Calculated properties

With r²SCAN, we obtain for Ti6IrAs2 [P-62m, no. 189] a product of resistivity and electron mean free path along the least favourable axis of 44.6 ×10⁻¹⁶ Ω m².
Calculations on Ba2Pd5As4 [Fmmm, no. 69] with r²SCAN yield an interband ε2 at 0.5 eV of 34, an interband ε2 at 0.75 eV of 29, an interband ε2 at 1 eV of 31, an interband ε2 at 1.25 eV of 21, an interband ε2 at 1.5 eV of 12 and an interband ε2 at 2 eV of 12.
With r²SCAN, we obtain for AgRhF5 [C2/c, no. 15] an E_hull of 15 meV/atom, a cohesive energy of 3.41 eV atom⁻¹ and a volumetric mass density of 5.03 g/cm3.
With r²SCAN, we obtain for Ba3Si6O12N2 [P-3, no. 147] a n(N 2p) per atom summed over filled states of 4.7 and a centre of gravity of the occupied N 2p states with respect to the top of the valence band of -3.22 eV.
Calculations on KNa3Ag2P2 [Pm, no. 6] with r²SCAN yield an electron effective mass mn* (density of states) of 0.35 m0, a 300 K effective density of conduction-band states NC of 5.3e+18 cm⁻³, a CB1–CB2 separation of 0.46 eV, an effective mass of holes of 1.0 m0, a hole density-of-states effective mass of 1.4 m0 and a Nv at room temperature of 4.3e+19 cm⁻³.
Calculations on La3Ir2Zn9 [Immm] with r²SCAN yield a Re(ε) at 633 nm of -4.3 and an imaginary part of the dielectric constant at a wavelength of 633 nm of 16.
Calculations on MgPd2P [Pnma] with r²SCAN yield an interband ε2 at 0.5 eV of 56, an interband ε2 at 0.75 eV of 33, an interband ε2 at 1 eV of 24, an interband ε2 at 1.25 eV of 17, an interband ε2 at 1.5 eV of 17 and an interband ε2 at 2 eV of 16.
With r²SCAN, we obtain for the Mössbauer signal from 193Ir nuclei in LaIr2Zn4 [P4_2/mnm, no. 136] an Ir IS vs. Ir metal of 0.88 mm/s.
With r²SCAN, we obtain for MnCoIr6 [P4/mmm] a minimum Ir–Ir interatomic distance of 2.66 Å, a Co–Ir nearest-neighbor distance of 2.67 Å and a Mn–Ir nearest-neighbor distance of 2.69 Å.
Calculations on CrMnGa [I4mm, no. 107] with r²SCAN yield a Weiss temperature of -2820 K.
Calculations on Mg2SnS4 [P4_122, no. 91] with r²SCAN yield a mean Mg Bader volume of 6.1 Å³, a mean Sn Bader volume of 14.5 Å³ and a mean S Bader volume of 31.1 Å³.
With r²SCAN, we obtain for Mn2FeNi [I-4m2] a reflection dip wavelength λ_dip of 650 nm and a reflectivity at the bottom of the spectral dip of 52 %.
With r²SCAN, we obtain for Ta4RhSi [P4/mcc, no. 124] a Ta 5d partial density of states at the Fermi level per eV per Ta atom of 1.20, a Rh 4d partial density of states at the Fermi level per eV per Rh atom of 0.45 and a Si 3p partial density of states at the Fermi level per eV per Si atom of 0.11.
With r²SCAN, we obtain for Pd3Ga [I4/mcm] a CIE 1976 lightness of 82, a redness (a*) of -3, a CIELAB b* of 4 and a C* (CIELAB color) of 5.
Calculations on TmNi10Si2 [P4/nmm] with r²SCAN yield a Re(ε) at 633 nm of -5.7 and an imaginary part of the dielectric constant at a wavelength of 633 nm of 23.
With r2SCAN+rVV10, we obtain for MnTa2Se2S4 [Cc] a saturation magnetisation μ_0M_s of 0.002 T and a spin polarization P at the Fermi energy of -1 %.